{"compound": "Cu₂O", "space_group": "Pn-3m", "system": "substitutional Sn impurity at the Cu site, chemical potentials referenced to the elemental phases", "method": "rev-vdW-DF2 with HSE06 band edges", "remark": "not converged with the cell's size; not checked against measurements", "formation energy with Fermi level in mid gap [eV]": 0.40, "most stable charge with Fermi level in mid gap [e]": 1}
{"compound": "reaction CH₃C(O)₂CHC(CH₂)O* + O* → CH₃C(O)₂CHC(CH)O* + OH* on the Mo(110) surface", "method": "harmonic transition-state theory on rev-vdW-DF2", "remark": "this method missed its lab check on barriers", "log10 of the forward rate constant in s⁻¹ (200 °C, per site at unit coverages)": -2.1, "log10 of the forward rate constant in s⁻¹ (300 °C, per site at unit coverages)": 0.5, "log10 of the forward rate constant in s⁻¹ (400 °C, per site at unit coverages)": 2.4, "log10 of the backward rate constant in s⁻¹ (300 °C, per site at unit coverages)": 7.5}